Calculated properties

Q: What does r2SCAN give for one F atom replacing one O atom in a-InGaZnO<sub>4</sub> at a reduced density of 5.24 g/cm³ (charge -1, as a fluoride ion, with two electrons trapped near it, with F bonded to Ga at 1.90 Å, In at 2.37 Å, In at 2.43 Å) (remark: a learned potential made the glass; in a larger cell the conduction band may take its electrons)?
A: The harmonic frequency of the defect's highest localized mode with the host clamped is 417 cm⁻¹ and the net charge on that F (Bader partitioning) is -0.82 e.